formula & system & method & result \\
\hline
[MoO$_{2}$(C$_{2}$H$_{4}$NO$_{2}$)(C$_{2}$H$_{5}$NO$_{2}$)(OH)]⁰(aq) & distorted octahedral, singlet, ligand bound by 1 amine N and 2 carboxyl O, protonated at amine N; ligand, in any protonation state: glycinate & ωB97M-V/SMD//B3LYP-D4 with no outer waters & Mo partial atomic charge (IAO) 1.85 e; IAO fragment charge of the C$_{2}$H$_{4}$NO$_{2}$ ligand -0.43 e; IAO fragment charge of the C$_{2}$H$_{5}$NO$_{2}$ ligand 0.28 e; intrinsic atomic orbital (IAO) charge of the hydroxo ligand -0.42 e; IAO atomic charge averaged over the oxo O atoms -0.64 e; net atomic charge of the most positive H from IAO population analysis 0.396 e \\
aqueous [Mo(NH3)(OH)(H2O)4]²⁺ & octahedral, quartet & ωB97M-V/SMD//B3LYP-D4 with no outer waters & Mo partial atomic charge (IAO) 1.50 e; intrinsic atomic orbital charge on the ammonia ligand 0.28 e; intrinsic atomic orbital (IAO) charge of the hydroxo ligand -0.55 e; IAO charge per coordinated H2O (avg.) 0.19 e; net atomic charge of the most positive H from IAO population analysis 0.447 e; Mo spin population 2.86 \\
[MoO$_{2}$(C$_{3}$H$_{3}$O$_{4}$)(OH)(H$_{2}$O)]⁰(aq) & distorted octahedral, singlet, ligand bound by 2 carboxyl O, protonated at carboxyl O; ligand, in any protonation state: malonate & ωB97M-V/SMD//B3LYP-D4 with no outer waters & Mo partial atomic charge (IAO) 1.88 e; intrinsic atomic orbital charge on the malonate ligand -0.47 e; intrinsic atomic orbital (IAO) charge of the hydroxo ligand -0.35 e; IAO atomic charge averaged over the oxo O atoms -0.57 e; aqua ligand charge (IAO) 0.08 e; net atomic charge of the most positive H from IAO population analysis 0.439 e \\
[MoO$_{3}$(C$_{6}$H$_{5}$O)]⁻(aq) & tetrahedral, singlet, ligand bound by 1 phenolic O; ligand, in any protonation state: phenolate & ωB97M-V/SMD//B3LYP-D4 with no outer waters & Mo partial atomic charge (IAO) 1.86 e; intrinsic atomic orbital charge on the phenolate ligand -0.48 e; IAO atomic charge averaged over the oxo O atoms -0.80 e \\
[MoO$_{3}$(C$_{2}$H$_{2}$O$_{3}$)]²⁻ anion in water & distorted trigonal bipyramidal, singlet, ligand bound by 1 alcohol O and 1 carboxyl O; ligand, in any protonation state: glycolate & ωB97M-V/SMD//B3LYP-D4 with no outer waters & Mo partial atomic charge (IAO) 1.82 e; intrinsic atomic orbital charge on the glycolate ligand -1.34 e; IAO atomic charge averaged over the oxo O atoms -0.83 e \\
aqueous [MoO(HO2)(O2)2(H2O)]⁻ & roughly pentagonal bipyramidal, singlet, ligand bound by 5 O, protonated at O; ligand, in any protonation state: peroxide & ωB97M-V/SMD//B3LYP-D4 with no outer waters & Mo partial atomic charge (IAO) 1.81 e; average IAO charge per O$_{2}$ ligand -0.90 e; IAO fragment charge of the HO$_{2}$ ligand -0.51 e; aqua ligand charge (IAO) 0.08 e; IAO atomic charge of the oxido ligand -0.57 e; net atomic charge of the most positive H from IAO population analysis 0.421 e \\
aqueous [MoO3(C2H4NO2)(H2O)]⁻ & distorted octahedral, singlet, ligand bound by 1 amine N and 1 carboxyl O; ligand, in any protonation state: glycinate & ωB97M-V/SMD//B3LYP-D4 with no outer waters & Mo partial atomic charge (IAO) 1.78 e; intrinsic atomic orbital charge on the glycinate ligand -0.54 e; IAO atomic charge averaged over the oxo O atoms -0.78 e; aqua ligand charge (IAO) 0.10 e; net atomic charge of the most positive H from IAO population analysis 0.425 e \\
[MoO(O$_{2}$)$_{3}$]²⁻ anion in water & roughly pentagonal bipyramidal, singlet, ligand bound by 6 O; ligand, in any protonation state: peroxide & ωB97M-V/SMD//B3LYP-D4 with no outer waters & Mo partial atomic charge (IAO) 1.81 e; average IAO charge per O$_{2}$ ligand -1.04 e; IAO atomic charge of the oxido ligand -0.68 e \\